DFT results

r2SCAN+rVV10 run on a free-standing (111) film of 5 cation layers cut from monoclinic (P21/c) HfO2, with 4 × (O replaced by 2 F) on each face per 49 Å² cell (remark: not checked against measurements; the k-mesh can miss a band edge) finished: mean electron affinity χ of the two faces, referenced to the bulk conduction band minimum = 5.41 eV
r2SCAN+rVV10 run on unsupported 6-cation-layer Hf0.5Zr0.5O2 (001) slab cleaved from the monoclinic P21/c phase, alternating planes of hafnium and zirconium, uptake of 2 HCl per 27 Å² cell on each face (remark: not checked against measurements; sensitive to the arrangement of H; the k-mesh can miss a band edge) finished: bulk-based electron affinity of the surface with the higher vacuum level = 4.73 eV, EA (bulk band edge, lower-vacuum-level surface) = 4.56 eV
r2SCAN+rVV10 run on slab model of the orthorhombic Pca21 ZrO2 (111) surface (free-standing, 8 cation layers), spontaneous polarization along c, positive termination takes up 1 OH⁻ and negative termination 1 H⁺, both per 46 Å² (remark: not checked against measurements; sensitive to the arrangement of H; the k-mesh can miss a band edge) finished: electron affinity of the P+ face measured from the bulk E_C = 2.54 eV, depth of the bulk conduction band minimum below the vacuum level of the negative polar face = 2.00 eV